We ran TM on HfTiGe (P4/nmm) and found that its N(E) within ~0.4 eV of EF is 0.765 states/eV per atom. When the point defect Bi(Cu) in CuAl2O4 (Fd-3m) (1 in 4) is calculated with r2SCAN meta-GGA, the N(E) within ~0.4 eV of EF is 0.226 states/eV per atom, the spin polarisation in the vicinity of the Fermi level is -90.82 %, the total magnetization of the cell is 2 μ_B and the largest atomic spin magnetic moment is 0.616 μ_B. We ran DFT (PBEsol) on a neutral Zn-on-Pt antisite (site 3 of 3) in Pt5PdZn2 (Pbam) (32-atom cell) and found that its N(E) within ~0.4 eV of EF is 0.747 states/eV per atom. When a neutral Ge vacancy (site 3 of 7) in SnGe13 (Imm2) (28-atom cell) is calculated with optB88-vdW (remark: doubtful: a label or description may not fit the structure that was computed), the N(E) within ~0.4 eV of EF is 0.226 states/eV per atom. When YScInAl (P4mm) is calculated with vdW-DF3-opt2, the N(E) within ~0.4 eV of EF is 0.642 states/eV per atom. We ran r2SCAN meta-GGA on a neutral Nb vacancy (next to 8 Nb) in TiNb3 (Fm-3m) (32-atom cell) and found that its N(E) within ~0.4 eV of EF is 1.298 states/eV per atom. When ScHfNi (Pnma) is calculated with r2SCAN meta-GGA, the N(E) within ~0.4 eV of EF is 0.662 states/eV per atom. We ran r2SCAN meta-GGA on MnCoPd6 (P4/mmm) and found that its N(E) within ~0.4 eV of EF is 0.771 states/eV per atom, its spin polarisation in the vicinity of the Fermi level is -34.00 % and its largest atomic spin magnetic moment is 4.228 μ_B. We ran DFT (PBEsol) on Ba2Pt3ZnSi4 (C222) and found that its N(E) within ~0.4 eV of EF is 0.470 states/eV per atom. We ran HSE06 hybrid DFT on Nb13Au3 (Amm2) and found that its N(E) within ~0.4 eV of EF is 0.662 states/eV per atom. When Mg14AlSn (Amm2) is calculated with r2SCAN meta-GGA (remark: doubtful), the N(E) within ~0.4 eV of EF is 0.357 states/eV per atom. When Co5NiB2 (Pmn21) is calculated with DFT (PBEsol), the N(E) within ~0.4 eV of EF is 1.023 states/eV per atom, the spin polarisation in the vicinity of the Fermi level is -54.43 % and the largest atomic spin magnetic moment is 1.204 μ_B. When the point defect Pb(Ga) in In3GaNAs3 (P1) (1 in 4) is calculated with HSE12, the N(E) within ~0.4 eV of EF is 0.080 states/eV per atom. We ran HSE06 hybrid DFT on a neutral In-on-Ag antisite (site 1 of 2) in Ag2In (Pnma) (24-atom cell) and found that its N(E) within ~0.4 eV of EF is 0.265 states/eV per atom. We ran r2SCAN meta-GGA on the point defect Al(Co) in Zr5CoPb3 (P63/mcm) (1 in 4) and found that its N(E) within ~0.4 eV of EF is 0.779 states/eV per atom. When MnCo4Ni8 (C2/m) is calculated with r2SCAN meta-GGA, the N(E) within ~0.4 eV of EF is 0.923 states/eV per atom, the spin polarisation in the vicinity of the Fermi level is -67.58 % and the largest atomic spin magnetic moment is 3.485 μ_B. We ran OFR2 on the point defect V(Ta)⁰ (site 1 of 3) in Ta6Nb2CN3 (P2/m) (24-atom cell) and found that its N(E) within ~0.4 eV of EF is 0.410 states/eV per atom. We ran mBEEF on Ag3Cu4 (I4mm) and found that its N(E) within ~0.4 eV of EF is 0.280 states/eV per atom. We ran r²SCAN+D3(BJ) on the point defect P(O) in La3SnO2 (I4/mmm) (1 in 10) and found that its N(E) within ~0.4 eV of EF is 0.356 states/eV per atom. We ran r²SCAN+SOC on Ag9PdCu6 (C2/m) (far pair) (remark: doubtful) and found that its N(E) within ~0.4 eV of EF is 0.256 states/eV per atom. We ran LAK on ReMo2WB8 (Pm) and found that its N(E) within ~0.4 eV of EF is 0.236 states/eV per atom. We ran MS0 on the point defect Se(S) in Ti2InS (R3m) (1 in 7) and found that its N(E) within ~0.4 eV of EF is 0.720 states/eV per atom. We ran r2SCAN meta-GGA on the point defect Si(Ge) (next to 3 Pd) in La2PdCuGe2 (P-6m2) (12.5% Si) (remark: doubtful) and found that its N(E) within ~0.4 eV of EF is 0.517 states/eV per atom. When Al substituting for Zn (9-fold site) in Pt2Zn3Sn2 (P63/mmc) (1 in 18) is calculated with HSE06 hybrid DFT, the N(E) within ~0.4 eV of EF is 0.219 states/eV per atom.